Formula	Symmetry	Theory	Mean atomic volume [Å³/atom]
RuVB2	Pmc2_1	r2SCAN meta-GGA	9